The reaction O-H* + MoF6 → O-MoF5* + HF at a full inhibitor layer of (dimethylamino)trimethylsilane (bound by SiMe3(NMe2) + H* → SiC3H9* + C2H7N; 2.8 per nm²) on amorphous SiO2 film surface with an areal OH density of 4.1/nm² (A = 1.45 nm², P = 10 Pa) was studied in transition-state theory on r2SCAN+rVV10 (remark: not checked against measurements; one patch of a glass that a learned potential made; the slab has a lower form; with estimated vibrations), where its log10 of the pre-exponential factor for the reaction from the adsorbed state in s⁻¹ at 400 °C equals 12.4 and its base-10 logarithm of the unimolecular rate constant from the adsorbed state in s⁻¹ at 400 °C equals -1.0.
Within transition-state theory on r2SCAN+rVV10, the reaction Ru(tmm)(CO)3 → Ru(tmm)(CO)2* + CO* (Ru(tmm)(CO)3 = tricarbonyl(trimethylenemethane)ruthenium) at a full inhibitor layer of methanesulfonic acid (bound by MeSO3H → CH3SO3* + ½ H2; 5.7 per nm²), less one molecule per cell, on bare Ru(0001) (1.57 nm² cell, gas at 10 Pa) (remark: not checked against measurements; a structure isn't fully relaxed; a surface atom is drawn up, over an unknown barrier; from a constrained structure, not a true saddle; the inhibitors move aside, over an unknown barrier; with estimated vibrations) is found to have a log10 of the pre-exponential factor for the reaction from the adsorbed state in s⁻¹ at 250 °C of 12.5 and a base-10 logarithm of the unimolecular rate constant from the adsorbed state in s⁻¹ at 250 °C of -25.7.
Within transition-state theory on r2SCAN+rVV10, the reaction Ru(EtCp)2 → Ru(EtCp)* + EtCp* (Ru(EtCp)2 = bis(ethylcyclopentadienyl)ruthenium) at a full inhibitor layer of acetic acid (bound by AcOH → C2H3O2* + ½ H2; 6.8 per nm²), less one molecule per cell, on Co(0001) (clean surface) (A = 1.47 nm², P = 10 Pa) (remark: not checked against measurements; from a constrained structure, not a true saddle; the inhibitors move aside, over an unknown barrier; with estimated vibrations) is found to have a log10 of the pre-exponential factor for the reaction from the adsorbed state in s⁻¹ at 250 °C of 13.1 and a base-10 logarithm of the unimolecular rate constant from the adsorbed state in s⁻¹ at 250 °C of -27.7.
The reaction O-H* + MoCl5 → O-MoCl4* + HCl at a full inhibitor layer of phenol (bound by phenol + OH* → C6H5O* + H2O; 3.6 per nm²), less one molecule per cell, on amorphous Al2O3 film surface with an areal OH density of 7.2/nm² (A = 1.11 nm², P = 10 Pa) was studied in transition-state theory on r2SCAN+rVV10 (remark: not checked against measurements; one patch of a glass that a learned potential made; the slab has a lower form; with estimated vibrations), where its log10 of the pre-exponential factor for the reaction from the adsorbed state in s⁻¹ at 400 °C equals 13.2 and its base-10 logarithm of the unimolecular rate constant from the adsorbed state in s⁻¹ at 400 °C equals 5.2.